Calculated properties

* PZT 50/50 (110) (I4mm) [perovskite (100)]/lead titanate (100) (P4mm) junction: r2SCAN+rVV10 with HSE06 band edges conduction offset (film less substrate) 0.28 eV